Calculated properties

compound	symmetry	system	method	remark	a<sub>iso</sub>(²⁷Al) [MHz]	²⁷Al anisotropic hyperfine constant b (A∥ = a + 2b) [MHz]
alpha-Al<sub>2</sub>O<sub>3</sub>	-	Cl<sub>O</sub>-H<sub>i</sub> pair, charge +1, spin 1/2, about C1 symmetry, nucleus: Al with 5 O at 1.78 to 2.04 Å, 1 H at 1.83 Å and 1 Cl at 2.26 Å, 1.83 Å from the atom with the most spin	PBEsol on HSE06 geometries	this charge is never the stable one; the isotropic part lacks core polarization	-9.60	5.80
wurtzite AlN	No. 186	O<sub>N</sub>-V<sub>Al</sub> pair, charge +1, spin 3/2, about Cs symmetry, nucleus: Al with 4 N at 1.87 to 1.89 Å, 1.89 Å from the atom with the most spin	PBEsol on HSE06 geometries	a state with opposed spins is lower; the ground state is unsure; the isotropic part lacks core polarization	-8.28	0.32